PBEsol on HSE06 geometries run on baddeleyite-type hafnium oxide, Y(Hf), charge +1, spin 1, about C1 symmetry, nucleus: Y with 7 O at 2.17 to 2.36 Å, part of the defect, 2.36 Å from the atom with the most spin (remark: a lower, rearranged state exists) finished: net spin on the atom (in its Voronoi cell) = 0.000 electrons
r2SCAN on HSE06 geometries run on diamond cubic silicon, Mn(Si), charge 0, spin 3/2, about C3v symmetry, nucleus: Si with 3 Si at 2.33 to 2.36 Å and 1 Mn at 2.48 Å, 2.48 Å from the atom with the most spin, mean of 3 alike (remark: may be spin-contaminated) finished: net spin on the atom (in its Voronoi cell) = -0.175 electrons
DD-PBE0 on HSE06 geometries run on 4H-silicon carbide, F(C)–V(Si) center, 4H polytype, charge +1, spin 1, on the hexagonal site of Si and the quasi-cubic site of C, about Cs symmetry, nucleus: Si with 4 C at 1.83 to 1.91 Å, 1.83 Å from the atom with the most spin, mean of 2 alike, the higher in isotropic coupling's size of 2 such finished: net spin on the atom (in its Voronoi cell) = 0.004 electrons
r2SCAN on HSE06 geometries run on tetragonal rutile tin dioxide, C(O), charge -1, spin 1/2, about C2v symmetry, nucleus: Sn with 6 O at 1.99 to 2.08 Å, 4.72 Å from the atom with the most spin finished: net spin on the atom (in its Voronoi cell) = -0.001 electrons
hybrid DFT (HSE06) run on beta-silicon nitride, Cr(Si), charge -2, spin 2, about Cs symmetry, nucleus: Si with 4 N at 1.64 to 1.76 Å, 2.93 Å from the atom with the most spin, mean of 2 alike finished: net spin on the atom (in its Voronoi cell) = 0.029 electrons, net s spin on the atom (in its PAW sphere) = 0.003 electrons, net p spin on the atom (in its PAW sphere) = 0.006 electrons, net d spin on the atom (in its PAW sphere) = 0.006 electrons